Calculated properties

Compound  Space group  Case  Method  Remark  Result
a-InZnO (In:Zn = 2:1)  -  In atom (bonded to 6 O at 2.09 to 2.42 Å), defect-free, quenched sample 7  r2SCAN with semicore states  such values missed their lab check, which had only other elements; a learned potential made the glass  ¹¹⁵In quadrupolar coupling constant C_Q 236 MHz
Hf1 O4 Zr1  Pc, No. 7  tantalum-hydrogen pair (Ta_Hf–Hᵢ), polar orthorhombic phase, Hf and Zr in alternate (001) planes, charge -1, C1 symmetry, local vibrational mode: the highest of 3, mainly a stretch of Ta-H  RPBE at r2SCAN's lattice  -  harmonic wavenumber 1620 cm^-1
clean silicon (111) surface with its 2×2 adatom–rest-atom reconstruction  -  surface Si atom (bonded to 3 Si, and to Cl of the adsorbate; 1.2 Å below the adsorbate-free surface's top heavy atom) beside reacted ZrCl4 (split into Cl3Zr (on Si) and Cl (on Si)), coverage 0.65 per nm²  r2SCAN ΔSCF on r2SCAN+rVV10 geometries  its lab check passed, but had no case like this; the real surface's full reconstruction is left out; other products may be lower  Si 2p3/2 BE (vs. E_vac of the adsorbate-free surface, one-point calibration to experiment) 105.00 eV; Si 2p3/2 binding energy shift relative to the substrate peak 0.92 eV; initial-state contribution to the Si 2p3/2 core-level shift relative to the substrate peak 0.66 eV; core-hole screening contribution to the Si 2p3/2 BE shift relative to the substrate signal 0.26 eV
the reaction Rh(MeCp)(chd)* → Rh(MeCp)* + chd* on Rh(111) precovered with 1.3 (MeCp) per nm²  -  1.57 nm² cell, chd: 1,3-cyclohexadiene  harmonic transition-state theory on rev-vdW-DF2  this method missed its lab check on clean surfaces' barriers; the barrier may be too high, as the path starts above the reactants' lowest state; the saddle is mainly another motion than the bond's breaking; may be too fast, as any rise to the separated fragments isn't counted  log10 of the forward rate coefficient in s⁻¹ at 200 °C -1.3; log10 of the forward rate coefficient in s⁻¹ at 300 °C 1.0; log10 of the forward rate coefficient in s⁻¹ at 400 °C 2.6; log10(reaction probability per collision from the gas) at 300 °C, site blocking by the layer ignored -7.3
5-fold site of α-AlF₃(011̄2)  -  reaction Al* + 3 F* + 2 iPrOH(g) → Al vacancy + AlF(OiPr)2(g) + 2 HF(g) at a top Al atom (originally bonded to 5 F), 1.92 nm² cell  ωB97M-V//r2SCAN+rVV10  r2SCAN+rVV10 missed its lab check on which materials etch  energy of the overall reaction per atom removed 6.37 eV
Al1 As1  F4̄3m, No. 216  in shear on (110) along [001], other stresses relaxed  DFT-r2SCAN  -  Cauchy shear stress at 21% shear strain 12.3 GPa; Cauchy shear stress at 24.5% shear strain 14.1 GPa; Cauchy shear stress at 28% shear strain 15.6 GPa; Cauchy shear stress at 28.9% shear strain 15.9 GPa; Cauchy shear stress at 29.8% shear strain 16.0 GPa
reaction Zr(Cp)* → Zr* + (Cp)* on Al-terminated D023-ZrAl3(110)  -  -  harmonic transition-state theory on RPBE//rev-vdW-DF2  -  log10 of the forward rate coefficient in s⁻¹ at 200 °C -13.9; log10 of the forward rate coefficient in s⁻¹ at 300 °C -9.2; log10 of the forward rate coefficient in s⁻¹ at 400 °C -5.9; log10(k_rev/s⁻¹) at 300 °C, per site at unit coverages 8.3
Si vacancy near the interface of HfO₂/SiO₂ on Si₀.₇₅Ge₀.₂₅(001) pseudomorphically strained to Si  -  3.1 Å into the Si0.75Ge0.25 from interface 4, the lower (001) face of Si0.75Ge0.25 against SiO2, at a site bonded to 2 Ge + 2 Si, Fermi level at the VBM of Si0.75Ge0.25, against Si  DFT-r2SCAN  one site in one model; a nearby site is lower; a lower state of another sort isn't counted; not converged with the cell's size; not checked against measurements  ΔHf (q = +1) 3.63 eV
Mg-substituted polar orthorhombic HfO₂ with Mg on 6.25% of cation sites and 3.12% of the O sites vacant to compensate it  -  (111) film at +2% biaxial strain, one quasi-random Hf30Mg2O62 cell, uniform polarization reversal with the polar and spacer layers swapping roles  DFT (LDA)  not checked against measurements  energy of the switched state relative to the initial state, with the dopant sites unchanged 32.1 meV per formula unit; Ps = ΔP/2 along the c axis 44.3 μC/cm²
hydroxylated α-Al2O3(0001), with 5.1 terminal OH and 5.1 bridging OH per nm²  -  surface O atom (bonded to 3 Al; accepting an H bond from O; 2.4 Å below the adsorbate-free surface's top heavy atom) beside intact adsorbed acetylacetone (enol), coverage 0.73 per nm²  PBEsol ΔSCF on r2SCAN+rVV10 geometries  a bond of the surface opens  O 1s BE (vs. E_vac of the adsorbate-free surface, one-point calibration to experiment) 536.37 eV; O 1s binding energy shift relative to the substrate peak -0.14 eV
bilayer of a-Hf₀.₅Zr₀.₅O₂ on top of a-SiO₂  -  O vacancy (charge +2; 2.7 Å into the amorphous Hf0.5Zr0.5O2 from the interface; nearest its centre are O at 1.5 Å, O at 1.7 Å and Zr at 1.8 Å) in a stack  PBEsol on HSE06 geometries  atoms' shifts narrowly missed their lab check; one small model of the interface; includes a wider rearrangement of the stack; atoms move off their sites  initial-state contribution to the defect-induced O 1s binding-energy shift ΔEB of an individual atom 3.3 Å from the defect center (algebraically lower of 2 distinct shifts at that distance) 0.14 eV; initial-state O 1s core-electron binding energy shift (ΔCEBE) induced by the defect on one atom lying 3.3 Å from its centre, the higher in value of 2 classes at that radius 0.28 eV; initial-state Zr 3d XPS shift produced by the defect at a single atomic site 3.4 Å from its center 0.51 eV; initial-state Hf 4f XPS shift produced by the defect at a single atomic site 3.5 Å from its center 0.37 eV; initial-state O 1s XPS shift produced by the defect at a single atomic site 3.5 Å from its center 1.24 eV
one O atom on suspended monolayer hexagonal BN with a tetravacancy of one N and its three bonded neighbours  -  -  r2SCAN+rVV10  barely checked against measurements; bonds of the sheet break open  E(adsorbed) − E(sheet) − ½E(O₂), deepest site -2.52 eV; lowest-energy-site energy relative to adsorption on the pristine layer -3.78 eV
a-GaZnO (Ga:Zn = 1:5)  -  O atom (bonded to 1 Ga and 3 Zn; 3.14 Å from the defect) at an O vacancy holding one H (charge +1; as H on metal; the missing O was bonded to 4 Zn; nearest metals Zn at 1.8 Å, Zn at 1.9 Å, Zn at 2.6 Å, Zn at 2.7 Å and Zn at 3.1 Å)  HSE06 on r2SCAN geometries  such values missed their lab check; a learned potential made the glass  C_Q (e²qQ/h) of ¹⁷O -3.58 MHz
amorphous In-Ga-Zn oxide (In:Ga:Zn = 2:3:1)  -  O atom (bonded to 2 Ga and 1 Zn at 1.80 to 1.96 Å), defect-free, quenched sample 7  LAK on r2SCAN geometries  such values missed their lab check; a learned potential made the glass  C_Q (e²qQ/h) of ¹⁷O 4.69 MHz
gaseous AlCl2(OEt)  -  name: dichloro(ethoxo)aluminium  G0W0@ωB97X-D3(BJ)//ωB97X-D3(BJ)  not checked against measurements  ionisation energy of occupied level 2, counted from the highest, degenerate levels grouped 12.2 eV; ionisation energy of occupied level 3, counted from the highest, degenerate levels grouped 12.7 eV; ionisation energy of occupied level 4, counted from the highest, degenerate levels grouped 13.5 eV; ionisation energy of occupied level 5, counted from the highest, degenerate levels grouped 13.9 eV; ionisation energy of occupied level 6, counted from the highest, degenerate levels grouped 14.0 eV; ionisation energy of occupied level 7, counted from the highest, degenerate levels grouped 14.7 eV
hydroxylated monoclinic HfO₂(1̄11) slab carrying 2.3 bridging and 2.3 terminal OH groups per square nanometer  -  band of the Mo-Cl stretch of Cl bonded to Mo (mixed with the Hf-O stretch of O bonded to Hf and Mo; one mode per cell) at the reacting site before the step O-MoO2Cl* + H2O → O-MoO2(OH)* + HCl (earlier: MoO2Cl2 binds at O-H and loses Cl as HCl), 1.3 nm² cell  r2SCAN+rVV10  -  average length of the stretching bonds 2.270 angstrom; Cartesian interatomic force constant along the bond 13.8 eV/Å²; contribution of the assigned motion to the band 69 %
B1 PbS  -  tantalum replacing lead (TaPb)  HSE06 + a hydrogenic model with r2SCAN's band mass  spin-orbit coupling matters here, and is left out; less sure for a partly filled d or f shell; this method missed its lab check  (2+/3+) triple donor level above the valence band 0.80 eV; (2+/3+) triple donor level below the conduction band 0.00 eV; (1+/2+) double donor level above the valence band 0.80 eV; (1+/2+) double donor level below the conduction band 0.00 eV; (0/1+) donor level above the valence band 0.80 eV; (0/1+) donor level below the conduction band 0.00 eV
Nd-substituted polar orthorhombic ZrO₂ with Nd on 6.25% of cation sites and 1.56% of the O sites vacant to compensate it  -  (001) film at -2% biaxial strain, one quasi-random Zr30Nd2O63 cell  r2SCAN+rVV10  not checked against measurements  lattice constant a 5.189 angstrom; cell length b 4.982 angstrom; lattice constant c 5.192 angstrom
a regular Al-O bond near the interface of amorphous Al2O3 on SnO(001)  -  0.4 Å into the amorphous Al2O3 from interface 1, total charge 0, reaction: Al-O + HF → Al-F + H-O  HSE06+D3(BJ)  one path at one site in one model; the bonds that change differ from those named; an end point may not be fully relaxed; may include a change elsewhere in the stack; the path dips below its start; not checked against measurements  energy of reaction (final minus initial state) -1.05 eV
amorphous mixed oxide of indium, gallium and zinc in the atomic proportions 1:3:6  -  O atom (of those within 4 Å) whose 1s level changes most at an O vacancy (charge +2)  DFT-r2SCAN  such values missed their lab check; a learned potential made the glass; some sites aren't minima in HSE06; most sites include a lasting rearrangement of the glass  37-site mean of the magnitude of C_Q = eQV_zz/h for O-17 3.50 MHz; min abs(C_Q) of ¹⁷O over 37 sites 1.52 MHz; 37-site maximum of the magnitude of C_Q = eQV_zz/h for O-17 6.26 MHz; variability (1 SD) in the magnitude of the ¹⁷O QCC (C_Q) across 37 sites 1.32 MHz; ¹⁷O C_Q magnitude (mean of the 4 sites with 2 Ga and 1 Zn neighbors) 5.08 MHz; ¹⁷O C_Q magnitude (mean of the 3 sites with 2 Ga and 2 Zn neighbors) 3.41 MHz
O₂ on the GaN(101̄0) surface, terminated by F on the outermost Ga and H on the outermost N, one per atom  -  coverage 1.01 per nm², intact  r2SCAN+rVV10  at best metastable, as a reacted form is lower in r2SCAN+rVV10  E_def(surface) 0.00 eV; deformation energy of the adsorbate 0.00 eV; interaction energy of adsorbate and substrate frozen in their adsorbed geometries -0.20 eV; Ec^nl contribution to E_ads -0.10 eV; change in vibrational zero-point energy (ZPE) due to adsorption 0.02 eV; top harmonic vibrational wavenumber of the adsorbate 1630 cm^-1
Rh at the (101̄2)[12̄10] symmetric tilt grain boundary of hcp Ru  -  substituting on the most compressed Ru site, one solute atom per 0.69 nm²  DFT-r2SCAN  this method missed its lab check  impurity segregation energy with respect to the substitutional position in bulk Ru (negative = attractive) 0.02 eV
3C-SiC  F-43m  Al on Si's site next to B on Si's site, 3C polytype, charge -1, spin 1/2, about Cs symmetry, nucleus: Al with 4 C at 1.96 to 2.12 Å, part of the defect, 2.12 Å from the atom with the most spin  DFT-HSE06  the isotropic part lacks core polarization  ²⁷Al principal hyperfine constant Aii (smallest in magnitude) 13.0 MHz; principal ²⁷Al hyperfine coupling of second-largest magnitude -32.1 MHz; ²⁷Al principal hyperfine constant Aii (largest in magnitude) -32.1 MHz
amorphous Si₃N₄ slab bearing 4.3 NH₂ and 4.3 NH per square nanometer of surface  -  etch step (*N)3Si(OH) + H2O(g) → (*N)2Si(OH)2 + *NH (H2O breaking the Si-N back bond, with a neighbouring group of the surface as the proton's relay), at the Si that starts bonded to O at 1.65, N at 1.73, N at 1.78 and N at 1.79 Å, whose 1.73 Å bond breaks, 1.16 nm² cell  r2SCAN+rVV10  not checked against measurements; one patch of a glass that a learned potential made; one site of one small amorphous model; the surface is metastable, as it has a lower form  ΔE_ads prior to reaction (< 0 when bound) -0.87 eV; relative energy of the product at the best site found (separated reactants as zero) -1.72 eV